Calculated properties

Crystal	Case	Method	Remark	Nearest-neighbour distance d_NN of Ga (neighbour: O), charge +3 [Å]	Displacement of Ga from the lattice site in charge state +3 [Å]	Nearest-neighbour distance d_NN of Ga (neighbour: O), charge -1 [Å]	Displacement of Ga from the lattice site in charge state -1 [Å]
antiferroelectric lead zirconium oxide	Ga_Zr	DD-RSH-CAM	this charge state isn't settled	1.84	0.41	1.88	0.16